{"compound": "Cu3TaS3Se", "space_group": "R3m", "system": "on the lattice of Cu3VS3Se", "method": "HSE06", "theoretical smallest direct gap [eV]": 3.272}
{"compound": "BaPtSn3", "space_group": "I4mm, tetragonal", "system": "on the lattice of BaPtGe3", "method": "OFR2", "density of states within about 0.2 eV of the Fermi level [states/eV per atom]": 0.279}